Calculated properties

Formula  System  Method  Remark  Solution energy (taking up bixbyite Sc2O3 and giving off rutile TiO2) [eV per Sc]
a free-standing (101) film of 6 cation layers cut from anatase (I41/amd) TiO2  2×1 cell, bare, doped with 2 Sc for Ti and 1 O vacancy per 39 Å² cell, dopants in the outermost cation layer  one-shot HSE06 on r²SCAN+rVV10 orbitals and geometries  not checked against measurements  0.879